[harmonic transition-state theory on optB88-vdW//rev-vdW-DF2] adsorbed cyclo[C(CH₃)(SiI₃)CHCHCHCH] → adsorbed methylcyclopentadienyl + adsorbed SiI₃ on ZrSi₂(021), Si-terminated, axes c < a < b (remark: the same calculation in rev-vdW-DF2 missed its lab check on barriers): decadic logarithm of the forward rate coefficient in s⁻¹ at 200 °C = 4.3, decadic logarithm of the forward rate coefficient in s⁻¹ at 300 °C = 6.1, decadic logarithm of the forward rate coefficient in s⁻¹ at 400 °C = 7.3, log10 kb (s⁻¹ per site, unit coverages) at 300 °C = -6.7, log10 of the reactive sticking coefficient at 300 °C = -2.5
[harmonic transition-state theory on rev-vdW-DF2] reaction Hf(CH3O)(MeCp)2* → Hf(CH3O)(MeCp)* + (MeCp)* on Si-terminated HfSi(210) (axes b < c < a) (remark: this method missed its lab check on barriers; DFT didn't follow the whole path): decadic logarithm of the forward rate coefficient in s⁻¹ at 200 °C = 7.1, decadic logarithm of the forward rate coefficient in s⁻¹ at 300 °C = 8.2, decadic logarithm of the forward rate coefficient in s⁻¹ at 400 °C = 9.0, log10 kb (s⁻¹ per site, unit coverages) at 300 °C = 3.5
[harmonic transition-state theory on r2SCAN+rVV10//rev-vdW-DF2] reaction TaH3Cp2* → TaH3(Cp)* + (Cp)* on N-terminated ε-TaN(10-11) (remark: the same calculation in rev-vdW-DF2 missed its lab check on barriers; an adsorbate's ring lies on the surface, and has nearly left its metal; it probably has a faster way to split): decadic logarithm of the forward rate coefficient in s⁻¹ at 200 °C = 8.0, decadic logarithm of the forward rate coefficient in s⁻¹ at 300 °C = 9.0, decadic logarithm of the forward rate coefficient in s⁻¹ at 400 °C = 9.7
[harmonic transition-state theory on RPBE//rev-vdW-DF2] reaction TiCpCl3* → TiCl3* + (Cp)* on Al-terminated Al3Ti(110) precovered with 7.1 CH3 per nm², surface cell area 1.4 nm² (remark: an adsorbed state may be short-lived; the layer has a lower arrangement that the search missed; the program warned about an electronic state; the layer rearranges into a lower form than its reference; the search may have missed a lower arrangement of the layer; the layer is metastable; only an estimate, as no saddle converged; may be too fast, as any rise to the separated fragments isn't counted; the reactant is unbound in this method, so this means little): decadic logarithm of the forward rate coefficient in s⁻¹ at 200 °C = -40.8, decadic logarithm of the forward rate coefficient in s⁻¹ at 300 °C = -31.3, decadic logarithm of the forward rate coefficient in s⁻¹ at 400 °C = -24.7
[harmonic transition-state theory on optB88-vdW//rev-vdW-DF2] reaction Ru(tmm)(CO)3* → Ru(CH2C(CH)CH2)(CO)3* + H* on Al-terminated RuAl(100) precovered with 5.0 C2H5 per nm², 1.61 nm² cell, tmm: trimethylenemethane (remark: the same calculation in rev-vdW-DF2 missed its lab check on clean surfaces' barriers; may be too fast, as any rise to the separated fragments isn't counted): decadic logarithm of the forward rate coefficient in s⁻¹ at 200 °C = -12.6, decadic logarithm of the forward rate coefficient in s⁻¹ at 300 °C = -8.4, decadic logarithm of the forward rate coefficient in s⁻¹ at 400 °C = -5.4, log10 of the unblocked reaction probability per gas-surface encounter at 300 °C (no blocking by the layer) = -21.2
[harmonic transition-state theory on rev-vdW-DF2] the reaction HBr* → Br* + H* on Mo(321) precovered with 7.2 Br per nm², 1.11 nm² cell (remark: this method missed its lab check on clean surfaces' barriers; the saddle is mainly another motion than the bond's breaking): decadic logarithm of the forward rate coefficient in s⁻¹ at 200 °C = 12.0, decadic logarithm of the forward rate coefficient in s⁻¹ at 300 °C = 12.2, decadic logarithm of the forward rate coefficient in s⁻¹ at 400 °C = 12.3, log10 kb (s⁻¹ per site, unit coverages) at 300 °C = -5.3
[harmonic transition-state theory on optB88-vdW//rev-vdW-DF2] reaction Ru(C6H6)(chd)* → Ru(C6H6)* + chd* on Ru(10-15) precovered with 5.9 CO per nm², 1.69 nm² cell, chd: 1,3-cyclohexadiene (remark: the same calculation in rev-vdW-DF2 missed its lab check on clean surfaces' barriers; an adsorbate's ring lies on the surface, and has nearly left its metal; the barrier may be too high, as the path starts above the reactants' lowest state; DFT didn't follow the whole path; may be too fast, as any rise to the separated fragments isn't counted): decadic logarithm of the forward rate coefficient in s⁻¹ at 200 °C = -7.2, decadic logarithm of the forward rate coefficient in s⁻¹ at 300 °C = -3.6, decadic logarithm of the forward rate coefficient in s⁻¹ at 400 °C = -1.1
[harmonic transition-state theory on r2SCAN+rVV10//rev-vdW-DF2] reaction C6H6* → cyclo[CCHCHCHCHCH]* + H* on Ru/Si-terminated CsCl-type RuSi(110) precovered with 14.4 Si per nm², surface cell area 0.97 nm² (remark: the same calculation in rev-vdW-DF2 missed its lab check on clean surfaces' barriers): decadic logarithm of the forward rate coefficient in s⁻¹ at 200 °C = -0.8, decadic logarithm of the forward rate coefficient in s⁻¹ at 300 °C = 1.5, decadic logarithm of the forward rate coefficient in s⁻¹ at 400 °C = 3.1, log10 of the reactive sticking coefficient at 300 °C = -9.4
[harmonic transition-state theory on RPBE//rev-vdW-DF2] the reaction Ir(hfac)(CO)2* → Ir(CO)2* + hfac* on Ir(211) precovered with 5.5 H per nm², 1.82 nm² cell, hfac: hexafluoroacetylacetonate (remark: may be too fast, as any rise to the separated fragments isn't counted): decadic logarithm of the forward rate coefficient in s⁻¹ at 200 °C = 12.2, decadic logarithm of the forward rate coefficient in s⁻¹ at 300 °C = 12.4, decadic logarithm of the forward rate coefficient in s⁻¹ at 400 °C = 12.5, log10 of the unblocked reaction probability per gas-surface encounter at 300 °C (no blocking by the layer) = -4.5
[harmonic transition-state theory on RPBE//rev-vdW-DF2] the reaction Mo(OH)Cl4* → MoCl4* + OH* on Mo/Si-terminated tetragonal MoSi2(110): decadic logarithm of the forward rate coefficient in s⁻¹ at 200 °C = 6.3, decadic logarithm of the forward rate coefficient in s⁻¹ at 300 °C = 7.5, decadic logarithm of the forward rate coefficient in s⁻¹ at 400 °C = 8.4, log10 kb (s⁻¹ per site, unit coverages) at 300 °C = 5.4
[harmonic transition-state theory on RPBE//rev-vdW-DF2] CH₂CCHNH₂* → CH₂CCHNH* + H* on θ-CuAl₂(101) (Al/Cu-terminated): decadic logarithm of the forward rate coefficient in s⁻¹ at 200 °C = 6.1, decadic logarithm of the forward rate coefficient in s⁻¹ at 300 °C = 7.3, decadic logarithm of the forward rate coefficient in s⁻¹ at 400 °C = 8.2, log10 kb (s⁻¹ per site, unit coverages) at 300 °C = 2.4, log10 of the reactive sticking coefficient at 300 °C = -2.4
[harmonic transition-state theory on r2SCAN+rVV10//rev-vdW-DF2] Rh(acac)(CO)₂_ad → Rh(CH₃C(O)CHC(CH₂)O)(CO)₂_ad + H_ad on rhodium (211) bearing 7.3 preadsorbed CO per nm², 1.78 nm² cell, acac: acetylacetonate (remark: the same calculation in rev-vdW-DF2 missed its lab check on clean surfaces' barriers; the barrier may be too high, as the path starts above the reactants' lowest state; the slab's lower magnetic state isn't used; may be too fast, as any rise to the separated fragments isn't counted): decadic logarithm of the forward rate coefficient in s⁻¹ at 200 °C = 8.3, decadic logarithm of the forward rate coefficient in s⁻¹ at 300 °C = 9.0, decadic logarithm of the forward rate coefficient in s⁻¹ at 400 °C = 9.4, log10 of the unblocked reaction probability per gas-surface encounter at 300 °C (no blocking by the layer) = 0.0
[harmonic transition-state theory on RPBE//rev-vdW-DF2] CH₂N(CH)CH₂(ads) → CH₂NCH₂(ads) + CH(ads) on Pt(111): decadic logarithm of the forward rate coefficient in s⁻¹ at 200 °C = 6.3, decadic logarithm of the forward rate coefficient in s⁻¹ at 300 °C = 7.6, decadic logarithm of the forward rate coefficient in s⁻¹ at 400 °C = 8.6, log10 kb (s⁻¹ per site, unit coverages) at 300 °C = -0.3
[harmonic transition-state theory on rev-vdW-DF2] the reaction Co(EtCp)* → Co(cyclo[C(CHCH3)CHCHCHCH])* + H* on Co/Si-terminated CoSi2(110) (remark: this method missed its lab check on barriers): decadic logarithm of the forward rate coefficient in s⁻¹ at 200 °C = 7.5, decadic logarithm of the forward rate coefficient in s⁻¹ at 300 °C = 8.4, decadic logarithm of the forward rate coefficient in s⁻¹ at 400 °C = 9.0
[harmonic transition-state theory on RPBE//rev-vdW-DF2] reaction Al(CH3CH(CH2)CH3)(Me-amd)* → Al(CH3CH(CH2)CH3)* + Me-amd* on Al-terminated Ni2Al3(10-11), Me-amd: N,N'-dimethylacetamidinate (remark: DFT didn't follow the whole path): decadic logarithm of the forward rate coefficient in s⁻¹ at 200 °C = 8.6, decadic logarithm of the forward rate coefficient in s⁻¹ at 300 °C = 9.6, decadic logarithm of the forward rate coefficient in s⁻¹ at 400 °C = 10.3, log10 kb (s⁻¹ per site, unit coverages) at 300 °C = 3.4
[harmonic transition-state theory on rev-vdW-DF2] surface reaction CH₂CHCHCH_ads → CHCHCHCH_ads + H_ads on HfN(100), Hf/N termination (remark: this method missed its lab check on barriers): decadic logarithm of the forward rate coefficient in s⁻¹ at 200 °C = 2.9, decadic logarithm of the forward rate coefficient in s⁻¹ at 300 °C = 4.6, decadic logarithm of the forward rate coefficient in s⁻¹ at 400 °C = 5.9, log10 kb (s⁻¹ per site, unit coverages) at 300 °C = 5.7
[harmonic transition-state theory on optB88-vdW//rev-vdW-DF2] reaction Ni(CH2CHCH2)(Cp)* → Ni(Cp)* + CH2CHCH2* on Si-terminated NiSi2(111) precovered with 2.6 N(CH3)2 per nm², surface cell area 1.15 nm² (remark: the same calculation in rev-vdW-DF2 missed its lab check on clean surfaces' barriers; may be too fast, as any rise to the separated fragments isn't counted): decadic logarithm of the forward rate coefficient in s⁻¹ at 200 °C = 10.9, decadic logarithm of the forward rate coefficient in s⁻¹ at 300 °C = 11.4, decadic logarithm of the forward rate coefficient in s⁻¹ at 400 °C = 11.8, log10 of the unblocked reaction probability per gas-surface encounter at 300 °C (no blocking by the layer) = 0.0
[harmonic transition-state theory on rev-vdW-DF2] reaction Co(tmeda)Cl* → CoCl* + tmeda* on Co/Si-terminated CoSi(100), tmeda: tetramethylethylenediamine (remark: this method missed its lab check on barriers): decadic logarithm of the forward rate coefficient in s⁻¹ at 200 °C = 7.2, decadic logarithm of the forward rate coefficient in s⁻¹ at 300 °C = 8.4, decadic logarithm of the forward rate coefficient in s⁻¹ at 400 °C = 9.2, log10 kb (s⁻¹ per site, unit coverages) at 300 °C = 8.5
[harmonic transition-state theory on r2SCAN+rVV10//rev-vdW-DF2] the reaction CH3CH(CH3)NCCH3* → CH3CH(CH3)NCCH2* + H* on Ni/Si-terminated NiSi(010) (axes b < a < c) (remark: the same calculation in rev-vdW-DF2 missed its lab check on barriers): decadic logarithm of the forward rate coefficient in s⁻¹ at 200 °C = 4.4, decadic logarithm of the forward rate coefficient in s⁻¹ at 300 °C = 5.8, decadic logarithm of the forward rate coefficient in s⁻¹ at 400 °C = 6.9, log10 kb (s⁻¹ per site, unit coverages) at 300 °C = 4.3
[harmonic transition-state theory on r2SCAN+rVV10//rev-vdW-DF2] AlCl₃(ads) → AlCl₂(ads) + Cl(ads) on acac-precovered (2.5 nm⁻²) Al/Sc-terminated Al₃Sc(111), 2.03 nm² cell, acac: acetylacetonate (remark: the same calculation in rev-vdW-DF2 missed its lab check on clean surfaces' barriers; the layer rearranges into a higher form than its reference, and a lower one may exist; the barrier may be too high, as the path starts above the reactants' lowest state; may be too fast, as any rise to the separated fragments isn't counted): decadic logarithm of the forward rate coefficient in s⁻¹ at 200 °C = 3.8, decadic logarithm of the forward rate coefficient in s⁻¹ at 300 °C = 5.3, decadic logarithm of the forward rate coefficient in s⁻¹ at 400 °C = 6.3
[harmonic transition-state theory on rev-vdW-DF2] acac* → CH₃CCHC(CH₃)O* + O* step on an Al-terminated NiAl(100) slab, acac: acetylacetonate (remark: this method missed its lab check on barriers): decadic logarithm of the forward rate coefficient in s⁻¹ at 200 °C = 10.6, decadic logarithm of the forward rate coefficient in s⁻¹ at 300 °C = 11.0, decadic logarithm of the forward rate coefficient in s⁻¹ at 400 °C = 11.4, log10 kb (s⁻¹ per site, unit coverages) at 300 °C = 1.4
[harmonic transition-state theory on rev-vdW-DF2] reaction Ni(CO)4* → Ni(CO)3* + CO* on Ni-terminated δ-Ni2Si(100) (axes b < a < c) precovered with 2.9 N(CH3)2 per nm², surface cell area 1.05 nm² (remark: this method missed its lab check on clean surfaces' barriers; the layer rearranges into a higher form than its reference, and a lower one may exist; an adsorbed state may be short-lived; it may split as it lands; the saddle is mainly another motion than the bond's breaking; may be too fast, as any rise to the separated fragments isn't counted): decadic logarithm of the forward rate coefficient in s⁻¹ at 200 °C = 12.6, decadic logarithm of the forward rate coefficient in s⁻¹ at 300 °C = 12.6, decadic logarithm of the forward rate coefficient in s⁻¹ at 400 °C = 12.6
[harmonic transition-state theory on RPBE//rev-vdW-DF2] cleavage of Si₂H₆* to 2 SiH₃* on Si-terminated Mo₃Si(110) at 3.7 N(CH₃)₂ nm⁻² precoverage, surface cell area 1.35 nm² (remark: the layer rearranges into a higher form than its reference, and a lower one may exist; an adsorbate has partly split; an adsorbed state may be short-lived; the search may have missed a lower arrangement of the layer): decadic logarithm of the forward rate coefficient in s⁻¹ at 200 °C = 5.6, decadic logarithm of the forward rate coefficient in s⁻¹ at 300 °C = 7.0, decadic logarithm of the forward rate coefficient in s⁻¹ at 400 °C = 7.9
[harmonic transition-state theory on r2SCAN+rVV10//rev-vdW-DF2] the reaction Zr(C2H5)Cl3* → ZrCl3* + C2H5* on Al-terminated D023-ZrAl3(110) (remark: the same calculation in rev-vdW-DF2 missed its lab check on barriers): decadic logarithm of the forward rate coefficient in s⁻¹ at 200 °C = 7.2, decadic logarithm of the forward rate coefficient in s⁻¹ at 300 °C = 8.4, decadic logarithm of the forward rate coefficient in s⁻¹ at 400 °C = 9.3, log10 kb (s⁻¹ per site, unit coverages) at 300 °C = 11.8
[harmonic transition-state theory on r2SCAN+rVV10//rev-vdW-DF2] CH₂CNHCH(ads) → CH₂CNHC(ads) + H(ads) on the Ni(111) surface (remark: the same calculation in rev-vdW-DF2 missed its lab check on barriers): decadic logarithm of the forward rate coefficient in s⁻¹ at 200 °C = 5.6, decadic logarithm of the forward rate coefficient in s⁻¹ at 300 °C = 7.0, decadic logarithm of the forward rate coefficient in s⁻¹ at 400 °C = 7.9, log10 kb (s⁻¹ per site, unit coverages) at 300 °C = 7.6